DFT results

At the PBEsol level, Ca1 Sb2 Zn1 (P4/nmm) shows a ρ$_{calc}$ of 5.91 g/cm3 and an electronic density of states at the Fermi level N(E$_F$) of 0.17 per eV per atom.
According to r2SCAN, strontium bromide (P$\bar{3}$m1) has a ρ$_{calc}$ of 3.52 g/cm3, a signed distance to the hull of all other phases (positive above) of 39 meV atom⁻¹ and an E$_{coh}$ per atom of 3.87 eV per atom. Experimentally, SrBr2 (P4/n) has a cohesive energy of 3.83 eV per atom (heats of formation). Experimentally, SrBr2 (tetragonal, P4/n) has a density of 4.216 g/cm³ (298 K).
According to r2SCAN, Ca3 N1 Sb1 (P6$_3$/mmc) has a ρ$_{calc}$ of 3.71 g/cm3, a signed distance to the hull of all other phases (positive above) of -126 meV atom⁻¹ and an E$_{coh}$ per atom of 4.01 eV per atom.
At the r²SCAN+rVV10 level, Al2 B2 Ca1 O7 (R32) shows a ρ$_{calc}$ of 2.42 g/cm3, a signed distance to the hull of all other phases (positive above) of 59 meV atom⁻¹ and an E$_{coh}$ per atom of 6.60 eV per atom.
According to r²SCAN+rVV10, titanium trisulfide (P2$_1$/m) has a ρ$_{calc}$ of 3.22 g/cm3, a signed distance to the hull of all other phases (positive above) of -25 meV atom⁻¹ and an E$_{coh}$ per atom of 4.70 eV per atom. Experimentally, TiS3 (P21/m) has a density of 3.25 g/cm³ (x-ray).
At the r²SCAN+rVV10 level, metaboric acid (Pna2$_1$) shows a ρ$_{calc}$ of 2.70 g/cm3 and an E$_{coh}$ per atom of 5.58 eV per atom. Experimentally, HBO2 (phase not stated) has a density of 1.79 g/cm³.
At the r²SCAN+rVV10 level, lithium zinc iodide (I$\bar{4}$) shows a ρ$_{calc}$ of 4.14 g/cm3 and an E$_{coh}$ per atom of 2.60 eV per atom.
At the r²SCAN+rVV10 level, Ba4 Hg3 Pt1 (Im$\bar{3}$m) shows a ρ$_{calc}$ of 8.56 g/cm3, a signed distance to the hull of all other phases (positive above) of 71 meV atom⁻¹, an E$_{coh}$ per atom of 2.75 eV per atom and an electronic density of states at the Fermi level N(E$_F$) of 0.71 per eV per atom.